With DFT (PBE), we obtain for PbRu2SnO6 in R3 (remark: doubtful: it relaxed to a cell whose proportions differ from the given one's by over 8%) a calculated band gap of 0.00 eV.
With mBJ, we obtain for GaSc3O6 in R3 (constrained to the In3GaO6 lattice) a calculated band gap of 5.15 eV.
With HSE06@PBE, we obtain for orthorhombic-I HfO2 in Pbca (+1.6% biaxial strain in the (100) plane, other dimensions held) a calculated band gap of 5.83 eV. As measured, HfO2 (phase not stated) has a band gap of 6.0 eV (gate dielectric).
Calculations on Hg6Cd2S5Se3 in P3m1 with DFT-LDA yield a calculated band gap of 0.00 eV.